Ta(NH₃)F₄* → Ta(NH₂)F₄* + H* on the N-terminated ε-TaN(10-11) surface; harmonic transition-state theory on rev-vdW-DF2 (remark: this method missed its lab check on barriers); log10 of the rate constant of the forward reaction in s⁻¹ at 200 °C 1.3; log10 of the rate constant of the forward reaction in s⁻¹ at 300 °C 3.1; log10 of the rate constant of the forward reaction in s⁻¹ at 400 °C 4.5; log10 of the reverse reaction rate per site in s⁻¹ at unit coverages and 300 °C -6.4
pristine (0001) facet of α-phase Al₂O₃, N atom (in C2H6N; bonded to 2 C, and to Al of the surface) of reacted Ta(NMe2)5 (split into C8H24N4Ta (on Al and O) and C2H6N (on Al)), adsorbed at an areal density of 0.73/nm²; r2SCAN on r2SCAN+rVV10 geometries (remark: other products may be lower); Bader charge on N in the ground state -1.46 e; Q_Bader of N (final state, incl. core-hole charge) -1.28 e; increase in the adsorbate's Bader electron population with the core hole (an overestimate of the charge transfer) 0.14
bare TiN(100), reaction W(CO)6 → W(CO)5* + CO*, 1.16 nm² cell; r2SCAN+rVV10 (remark: this method missed its lab check on barriers); activation barrier relative to the adsorbed state 0.56 eV; transition-state energy relative to the separated reactants -1.14 eV
the aqueous cleavage of the Si-H bond of SiHF2-H by HF2⁻, 3 further explicit waters, etchant at 1 mol/L, associative path; ωB97M-V/C-PCM//B3LYP-D4 (remark: this method missed its lab check; in ωB97M-V/SMD it lies below a neighboring minimum, so is no barrier from that side); Gibbs energy change from the separated reactants to transition state 2 (formation of the Si–F bond accompanied by hydrogen transfer) at 25 °C 23.6 kJ mol⁻¹
Cu (Fm-3m, cubic), solute element Ru at the (100)-oriented free surface, Ru adsorbed on the terrace of unreconstructed stepped (9 -1 1), with 11.4 Å terraces and step edges parallel to [011], one adatom every 7.6 Å along the step direction; PBEsol; height h above the ideal (unrelaxed) terrace 1.49 Å; nearest Ru–Cu separation 2.39 Å
alpha-quartz SiO₂, substitutional fluorine impurity at the oxygen site next to a substitutional phosphorus impurity at the silicon site, ground-state structure at each charge state q; r²SCAN (remark: not checked against measurements); lowest principal elastic dipole moment at charge -2 and E_F = E_v (positive sign: defect expands the lattice) -4.4 eV; elastic dipole P_mid (intermediate eigenvalue, positive for outward expansion of the crystal), charge -2, E_F = VBM 0.8 eV; highest elastic dipole principal value for the defect with charge -2, Fermi level at the top of the valence band (expansion positive) 7.1 eV
a-InGaZnO₄ at a low density of 5.24 g/cm³, In atom (bonded to 5 O; 3.80 Å from the defect) at an O vacancy (charge 0; the missing O was bonded to 2 In, 1 Ga and 1 Zn; nearest metals Ga at 1.6 Å, Zn at 1.7 Å, In at 2.5 Å, In at 3.2 Å and Ga at 3.8 Å); r²SCAN (remark: not checked against measurements; a learned potential made the glass; with the core hole its sign may differ); initial-state indium 1s core-electron binding energy minus its mean value in the film without defects -0.67 eV; initial-state In 1s core-level binding energy shift relative to the same atom in the defect-free structure -0.07 eV
gaseous Ta(NEtMe), name: (ethylmethylamido)tantalum; ωB97M-V without VV10//ωB97X-D3(BJ); electric dipole moment 1.52 D
the aqueous cleavage of the Si-O bond of Si(OH)3-OB(OH)3⁻ (a cluster model of borosilicate glass) by HF, 3 further explicit waters, etchant at 1 mol/L, associative path; ωB97M-V/SMD//B3LYP-D4 (remark: this method missed its lab check); gas-phase electronic energy term in the Gibbs free energy barrier ΔG‡ at 25 °C 78.7 kJ mol⁻¹; continuum solvation component of the Gibbs free energy barrier at 25 °C -13.4 kJ mol⁻¹; zero-point correction to the Gibbs free energy barrier at 25 °C -8.2 kJ mol⁻¹; thermal enthalpy part of the Gibbs energy barrier at 25 °C -2.1 kJ mol⁻¹; −TΔS‡ at 25 °C 5.0 kJ mol⁻¹
reaction SO₂Br(g) + e⁻ → SOBr⁻(g) + O(g); B2GP-PLYP-D3(BJ)//ωB97X-D3(BJ) (remark: not checked against measurements; a ground state's spin is unsure); thermochemical threshold at 0 K 1.58 eV
gas-phase reaction NH3 + SiCl(OSiH3)3 → HCl + Si(NH2)(OSiH3)3, second reactant: a molecular model of a chloride; surface modeled: silica; transition-state theory with Eckart tunneling on ωB97M-V//ωB97X-D3(BJ) (remark: not checked against measurements); log10 of the high-pressure-limit rate constant (cm³ molecule⁻¹ s⁻¹) at 100 °C -20.5; log10 of the high-pressure-limit rate constant (cm³ molecule⁻¹ s⁻¹) at 200 °C -19.3; log10 of the high-pressure-limit rate constant (cm³ molecule⁻¹ s⁻¹) at 300 °C -18.4; log10 of the high-pressure-limit rate constant (cm³ molecule⁻¹ s⁻¹) at 400 °C -17.8
step H₂* + O* → OH* + H* on Ru(0001) with a preadsorbed O coverage of 11.8 nm⁻², 1.02 nm² of surface per periodic cell; rev-vdW-DF2; d(H–H) at the saddle point for the bond being cleaved 0.97 Å; r(H···O) of the newly forming bond in the transition structure 1.35 Å; imaginary frequency of the transition state (magnitude, rigid slab) 1247 cm^-1; net adsorbate charge at the transition state from Bader analysis -0.65 e; zero-point energy contribution to the forward activation barrier 0.03 eV
surface decomposition of SiH₃I* to SiH₂I* + H* on the Si termination of NbSi₂(10-12); harmonic transition-state theory on RPBE//rev-vdW-DF2 (remark: a bond is so stretched that an adsorbate may be little more than its pieces; it probably has a faster way to split; the saddle is mainly another motion than the bond's breaking); log10 of the reverse reaction rate per site in s⁻¹ at unit coverages and 300 °C 2.0
amorphous InGaZnO_x (In/Ga/Zn molar ratio 1/1/2), O atom (bonded to 1 Ga and 2 Zn; 2.98 Å from the defect) at an O vacancy holding one H (charge +1; as H on metal; the missing O was bonded to 2 Ga and 1 Zn; nearest metals Ga at 1.8 Å, Ga at 2.1 Å, Ga at 3.2 Å, Zn at 3.4 Å and Zn at 3.4 Å); r²SCAN (remark: such values missed their lab check; a learned potential made the glass; includes a lasting rearrangement of the glass; the sign means little, as η is near 1); ¹⁷O QCC (C_Q) -4.39 MHz; quadrupolar asymmetry 0.98
gaseous SiCl3(dmae), name: trichloro(2-dimethylaminoethoxy)silane; ωB97M-V//ωB97X-D3(BJ); N 2p character of the orbital vacated on vertical ionization 65 %; H 1s character of the orbital vacated on vertical ionization 20 %; C 2p character of the orbital vacated on vertical ionization 6 %; root-mean-square radius of the orbital emptied on vertical ionisation 1.6 Å
TaF₂Cl₃ → TaFCl₃ + F (gas phase); r2SCAN-D4//ωB97X-D3(BJ) (remark: not checked against measurements); bond strength (BDE, 0 K) 5.73 eV
gas-phase ion-pair formation e⁻ + SeH(SiMe3) → Se(SiMe3)⁺ + H⁻ + e⁻; B2GP-PLYP-D3(BJ)//ωB97X-D3(BJ) (remark: not checked against measurements); thermochemical threshold at 0 K 11.07 eV
free pair of neutral molybdenum and lutetium atoms, zero of energy at infinitely separated atoms, lowest electronic state obtained; scalar-relativistic LDA (remark: not checked against measurements); interaction energy at a separation of 0.35 Å 9981.7 eV; interaction energy at a separation of 0.4 Å 6829.6 eV; interaction energy at a separation of 0.45 Å 4788.9 eV; interaction energy at a separation of 0.5 Å 3371.3 eV; interaction energy at a separation of 0.6 Å 1753.9 eV; interaction energy at a separation of 0.7 Å 988.0 eV
polar orthorhombic HfO₂ (space group 29) with a cation-site Zr fraction of 25%, zero stress, one Hf₂₄Zr₈O₆₄ special quasirandom structure (SQS); r2SCAN+rVV10; average transverse effective charge Z*_T of Zr 5.31 e; average transverse effective charge Z*_T of Hf 5.23 e; average transverse effective charge Z*_T of O -2.62 e
LuAgSn (P63mc), r2SCAN structure; r2SCAN + SOC + Boltzmann transport with a constant mean free path (remark: not checked against measurements); three-axis average of the transverse orbital MR at a field-mean free path product of 100 T nm 0.99 %; three-axis average of the transverse orbital MR at a field-mean free path product of 1000 T nm 67 %; ordinary (orbital) longitudinal magnetoresistance averaged over three axes at a field–mean-free-path product of 100 T nm 0.14 %; ordinary (orbital) longitudinal magnetoresistance averaged over three axes at a field–mean-free-path product of 1000 T nm 4.9 %
glassy Ga₂O₃, Ga atom (neighbours O at 1.89, 1.92, 2.01 and 2.07 Å; H at 1.57 Å; nearest metal Ga at 2.92 Å; 1.57 Å from the defect) at an O vacancy holding one H (charge -1; as H on metal; the missing O was bonded to 3 Ga; nearest metals Ga at 1.7 Å, Ga at 1.9 Å, Ga at 2.2 Å, Ga at 2.7 Å and Ga at 3.2 Å); r2SCAN ΔSCF (remark: not checked against measurements; a learned potential made the glass; metals trap two of the electrons, and in HSE06 such forms are almost never as stable as charge +1; without the cell's charged background, about 0.2 eV higher per unit of positive charge); ΔE_B(Ga 2p) with respect to the pristine-film Ga average -0.05 eV
reaction Ru(CH3C(O)CC(CH3)O)(acac)2* → Ru(acac)2* + CH3C(O)CC(CH3)O* on Ru/Si-terminated CsCl-type RuSi(110), acac: acetylacetonate; optB88-vdW//rev-vdW-DF2 (remark: this method puts whole depositions too far uphill); energy of reaction with all species adsorbed separately -0.27 eV
H-terminated AlN(0001), reaction In(CH3)3(g) + H* → In(CH3)2* + CH4(g) (exchange with a surface group; the molecule's C atom bonds to the surface group's H atom, and the rest of the molecule stays on the surface) at a surface Al atom, θ_H = 0.75 ML, cell area 1.00 nm²; ωB97M-V//r2SCAN+rVV10 (remark: not checked against measurements; other bonds change too); energy of the separated products relative to the separated reactants -3.09 eV
bare Ru(0001) vs. amorphous Si₃N₄ (4.3 nm⁻² NH₂, 4.3 nm⁻² NH), initial uptake of tetrakis(dimethylamido)titanium after the inhibitor aniline (100 Pa; a full layer wherever it stays), p_precursor = 10 Pa; transition-state theory on r2SCAN+rVV10 (no better than guessing on published processes) (remark: this method missed its lab check on sticking probabilities; first steps on ideal surfaces, not a film's selectivity; one patch of a glass that a learned potential made; the slab has a lower form; this approach missed its lab check on selectivity; uptake on Ru(0001) may be too high); log10[uptake rate on Ru(0001) / uptake rate on Si₃N₄] at 150 °C -2.4; log10[uptake rate on Ru(0001) / uptake rate on Si₃N₄] at 250 °C -2.5; log10[uptake rate on Ru(0001) / uptake rate on Si₃N₄] at 350 °C -2.5
B3-type AlN with In at 25% cation-site occupancy, zero stress, one Al₃₆In₁₂N₄₈ special quasirandom structure (SQS); PBEsol (remark: not checked against measurements); relative energy with respect to the wurtzite phase 29.7 meV per formula unit
reaction SiH3Cl* → SiH2Cl* + H* on Si-terminated CoSi2(111) precovered with 5.4 SiCl per nm², 1.12 nm² of surface per periodic cell; optB88-vdW//rev-vdW-DF2 (remark: the same calculation in rev-vdW-DF2 missed its lab check on clean surfaces' barriers; any barrier to entering the layer is left out; DFT didn't follow the whole path); saddle-point energy with respect to the gaseous reactant 0.25 eV
Re (single atom) / free-standing pristine 1L 1H-NbS₂; rev-vdW-DF2 (remark: not checked against measurements); barrier to cross the sheet from its landing position 2.60 eV
CH₃CH₂OH/Rh(111); r2SCAN+rVV10//rev-vdW-DF2 (remark: the same calculation in rev-vdW-DF2 missed its lab check on binding energies; the slab's lower magnetic state isn't used); ΔG of adsorption at 200 °C and a pressure of 10 Pa, harmonic adsorbate model 0.26 eV; ΔG of adsorption at 300 °C and a pressure of 10 Pa, harmonic adsorbate model 0.50 eV; ΔG of adsorption at 400 °C and a pressure of 10 Pa, harmonic adsorbate model 0.74 eV
a-Si₃N₄ with an areal density of 4.3 per nm² for NH₂ and 4.3 per nm² for NH, reaction Ru(dmbd)(CO)3 → RuC9H10O3(NH2)* (in which the surface's Si-N bond parts, with what it took from the surface in brackets; Ru(dmbd)(CO)3 = tricarbonyl(2,3-dimethylbutadiene)ruthenium) at a full inhibitor layer of acetylacetone (enol) (bound by Hacac + NH2* → C5H7O2* + NH3; 3.4 per nm²), less one molecule per cell,, surface cell area 1.16 nm², p = 10 Pa; transition-state theory on rev-vdW-DF2//r2SCAN+rVV10 (remark: not checked against measurements; its edge-sharing tetrahedra may be unusually reactive; one patch of a glass that a learned potential made; the slab has a lower form; with estimated vibrations); decadic logarithm of the rate coefficient in s⁻¹ for reaction out of the adsorbed state at 250 °C -5.7
freestanding (011)-oriented HfO₂ thin film 4 cation layers thick, cut from the ferroelectric orthorhombic Pca2_1 phase, polar axis along c, clean surfaces; LDA on r2SCAN+rVV10 geometries (remark: not checked against measurements; includes the effect of the field from its faces' net charge; it may have no barrier to the lower form; only metastable); slab energy in excess of the bulk crystal divided by the total area of both surfaces 1.998 J/m2; total energy relative to the bulk m-phase (P21/c) 1206.2 meV per cation
hydroxylated bixbyite In₂O₃(111) with a bridging OH coverage of 3.4 per nm², in which 3.4 OH per nm² have been replaced by Cl, removal of one surface atom as InCl3(g), simulation cell with a 1.78 nm² cross-section parallel to the surface; rev-vdW-DF2//r2SCAN+rVV10 (remark: not checked against measurements; an upper bound); lowest removal energy found among the sites, with any ligands supplied by the surface 5.40 eV
4H-SiC(0001) surface with each topmost Si atom terminated by one H, band of the antisymmetric C-H stretch of CH3 bonded to Si (6 modes per cell) at the reacting site after the step Si-H* + SiMe3(NMe2) → Si-SiMe3* + HNMe2, cell covering 1.0 square nanometres; r2SCAN+rVV10 (remark: not checked against measurements; the product may have lower forms); I_IR per cell (E ⊥ surface) 13 km/mol